- ordered MoS0.5Te1.5 in C2/m, isolated sheet, 4-layer-thick film: HLE17 ionization potential (IP) 5.57 eV
- ordered Sr0.5Ca0.5O(110) surface in P4/mmm, d_slab = 7.4 Å: r²SCAN ionization potential (IP) 3.78 eV